Computed values

PBE predicts that a thin (11-20)-oriented layer of TaNbC (approximately 9 Å thick, with Hf on the outermost Ta sites) has an E_vac − EF of 3.21 eV.
PBEsol predicts that the (111) surface of L12 Ni3Fe (t_film = 4.1 Å) has an E_vac − EF of 4.96 eV.
PBE predicts that the (11-20) surface of PdAu [R-3m] (5.7 Å film) has an E_vac − EF of 5.14 eV.
PBEsol gives the (110) surface of SnIrO4 [I41md] (6.9 Å film) an E_vac − EF of 6.27 eV.
PBEsol gives the (110) surface of Heusler FeCo2Ge [Fm-3m] (8.0 Å film) an E_vac − EF of 4.84 eV.
vdW-DF2 gives the (10-10) surface of RhCo [P63/mmc] (t_film = 9.0 Å) an E_vac − EF of 4.93 eV.
PBEsol gives the (001) surface of TiNiSi [P4/nmm] (18.6 Å film) an E_vac − EF of 3.26 eV.
PBE gives the (110) surface of HfZrN2 [P4/mmm] (t_film = 4.6 Å) an E_vac − EF of 2.85 eV.
PBE predicts that the (001) surface of rocksalt indium mononitride (t_film = 20.9 Å) (remark: doubtful) has an E_vac − EF of 4.21 eV.
PW91 gives the (100) surface of SrSnP [P4/nmm] (10.8 Å film) an E_vac − EF of 3.25 eV.
PBEsol predicts that the (111) surface of vacancy-ordered double perovskite cesium hexachlorotungstate(IV) (t_film = 18.3 Å) has an E_vac − EF of 3.91 eV.
LDA predicts that the (11-20) surface of WC-type vanadium(III) nitride (t_film = 9.5 Å) has an E_vac − EF of 4.45 eV. Experiment gives VN (Fm-3m) a work function of 2.75 eV (thermionic emission).